Computed values

crystal	space group	system	theory	remark	result
rock-salt germanium carbide	-	-	PET-MAD-S 1.6 (machine-learned potential)	-	atomic volume 10.2 Å³ per atom
IrNi5	P-62m	-	WC	-	electronic DOS in a window of about ±0.2 eV centered on the Fermi energy 1.619 states/eV per atom; spin polarization around the Fermi energy -51.18 %; max. atomic spin moment ms 0.718 μB
Sr2AsI	R-3m	-	rev-vdW-DF2	-	electron band mass 0.40 m_e
Ta2Cd	I4/mmm	-	vdW-DF	-	electronic DOS in a window of about ±0.2 eV centered on the Fermi energy 1.194 states/eV per atom; average electron speed at the Fermi level 3.129 10⁵ m/s
AlGaTe2	P4/nmm	(001) biaxial strain, ε = -1.5%	DFT-PBEsol	doubtful: the k-mesh, or the interpolation on it, may be too coarse	electronic DOS in a window of about ±0.2 eV centered on the Fermi energy 0.434 states/eV per atom
ZrSn2SSe5	P3m1	-	SCAN	-	calculated minimum direct band gap 1.178 eV
Sr2SnH8	C2/m	-	mBJ	-	calculated minimum direct band gap 4.121 eV
Li2PtH6 (lithium hexahydridoplatinate(IV))	Fm-3m	+2% [110] uniaxial strain, lateral dimensions fixed	TASK	-	calculated bandgap 3.93 eV
Nb5Co	Cmmm	-	DFT-HSE06	-	ΔEf 0.11 eV atom⁻¹
PdFeCl4	I-4	moments alternating up-down-up-down	DFT-PBEsol	doubtful	energy relative to the FM-initialized state 57.35 meV per Fe atom
BeCd3S4	I-42m	-1% [110] uniaxial strain	PET-OMAD-S (machine-learned potential)	-	strain energy 0.501 meV atom⁻¹; σ_uniaxial (tensile > 0) -0.728 GPa
Zr3Ta5Si8	Pm	-	DFT-HSE06	-	calculated bandgap 0.00 eV
Ti2RuNiBi2	I-42d	+1.6% biaxial strain in the (001) plane, other dimensions held	DFT-PBEsol	-	electron band mass 0.95 m_e
BaFeRhO6	P312	1.5 GPa	DFT-HSE06	doubtful	total magnetic moment per atom 0.11 μB/atom
CrPt	P4/mmm	-3% [001] uniaxial strain	DFT (LDA)	-	total magnetic moment per atom 0.00 μB/atom
MnFe3Ni3	R3m	-	SevenNet-0 (machine-learned potential)	-	K0 263 GPa
HfZrB4	P6/mmm	-2% biaxial strain in the (10-10) plane	PET-OMat-S (machine-learned potential)	-	strain energy 15.90 meV atom⁻¹; mean in-plane stress (negative in compression) -13.07 GPa
Cd3ZnS4	C2/m	-	DFT-r2SCAN	-	calculated minimum direct band gap 0.694 eV
SnAs4Se7	P-3m1	-	DFT-HSE06	-	calculated bandgap 0.49 eV
C4H5NO4Se	P-1	+2.4% uniaxial strain along [010]	DD-PBE0	-	calculated bandgap 5.60 eV
ZrTi3O8	Pm	-1.2% uniaxial strain along [010]	DFT-PBEsol	-	orientationally averaged effective hole mass (harmonic average) 1.541 m_e; strain energy 1.713 meV atom⁻¹; σ_uniaxial (tensile > 0) -3.635 GPa
Sc2CuGeO5	P3m1	-	LDA+U	-	max. atomic spin moment ms 0.002 μB
TiCo2PtAl2	Amm2	-	MS-B86bl	-	total magnetic moment per atom 0.31 μB/atom
Yb2O2S (ytterbium oxysulfide)	P-3m1	3 GPa	DFT-PBEsol	-	K0 154 GPa